Calculated properties

When Sn2Pt2S7Se (#8) is calculated with HSE06@PBE, the calculated lowest direct band-gap energy E_dir is 1.822 eV.
We ran LDA+SOC on CaAgAs (#189) (-0.8% biaxial strain in the (0001) plane) (remark: doubtful: the gap is so narrow that the bands may be crossed or inverted) and found that its calculated lowest direct band-gap energy E_dir is 0.083 eV.
We ran DFT (PBEsol) on ScZnInO4 (#160) (+1% biaxial strain in the (0001) plane) and found that its calculated lowest direct band-gap energy E_dir is 1.764 eV.
We ran vdW-DF2 on ScGaAlN3 (#9) and found that its calculated lowest direct band-gap energy E_dir is 3.458 eV.
We ran DFT (PBEsol) on dicalcium lead tetraoxide (Ca2PbO4) (#55) and found that its calculated lowest direct band-gap energy E_dir is 1.767 eV.
We ran PBE0 on Cd2ZnTe3 (#44) (+0.75% uniaxial strain along [001]) and found that its calculated lowest direct band-gap energy E_dir is 2.338 eV.
We ran DFT-LDA on Ga5AlAs6 (#156) and found that its calculated lowest direct band-gap energy E_dir is 0.617 eV.
We ran DFT (PBE) on SnSiO4 (Fmmm) (on the lattice of GeSiO4) and found that its calculated lowest direct band-gap energy E_dir is 2.510 eV.
We ran DFT-LDA on HgZnSe2 (#164) and found that its calculated lowest direct band-gap energy E_dir is 0.222 eV.
When SnGeSe2 (Pm) (+3.6% shear strain between [001] and [010]) is calculated with PBEsol0 (remark: doubtful: the step to a band edge, which was taken from another method's bands, may not hold here), the calculated lowest direct band-gap energy E_dir is 1.136 eV.
We ran HSEsol on NaYbSe2 (#166) (remark: 4f levels left out) and found that its calculated lowest direct band-gap energy E_dir is 3.851 eV.
When SiGe7 (#215) is calculated with HSE06 hybrid DFT, the calculated lowest direct band-gap energy E_dir is 0.721 eV.
When PbSnPAs (#160) is calculated with RPBE+D3, the calculated lowest direct band-gap energy E_dir is 0.696 eV.
We ran HSE06@PBE on HTaO3 (#148) and found that its calculated lowest direct band-gap energy E_dir is 4.711 eV.
We ran DFT-LDA on WMoS3Se (#8) and found that its calculated lowest direct band-gap energy E_dir is 1.561 eV.
When KNbO2S (#99) (+1.5% biaxial strain in the (001) plane) is calculated with GW (G0W0 from PBE), the calculated lowest direct band-gap energy E_dir is 3.459 eV.